Computed values

[LDA] InVCGe (#160), 2D sheet, 3-layer stack (remark: doubtful): E_vac − EF = 4.14 eV
[r²SCAN] Rb5CoTeO2 (P4/mmm), Ba substituting for Rb (10-fold site), 1 in 20: a = 5.702 Å, unit-cell edge length c = 9.065 Å, avg. dopant–NN distance (2 neighbors) = 2.596 Å, per-atom volume change ΔV/V0 = -0.502 %